Calculated properties

Task: estimate the r²SCAN result for Ti3Ta3N5 (C2/m).
Answer: V/N 10.8 Å^3/atom

Q: What does r²SCAN give for HfZr3C2 (Cmmm)?
A: The ρ_calc is 7.67 g/cc, the decomposition energy (negative if stable) is 40 meV/atom, the E_coh per atom is 7.16 eV atom⁻¹ and the DOS at the Fermi level is 0.35 per eV per atom.

Q: What does r2SCAN+rVV10 give for ScMnInBi3 (P4/nmm)?
A: The V/N is 27.9 Å^3/atom.

Task: estimate the r²SCAN result for La3NiO4 (R-3m).
Answer: ρ_calc 6.64 g/cc, decomposition energy (negative if stable) 56 meV/atom and E_coh per atom 6.53 eV atom⁻¹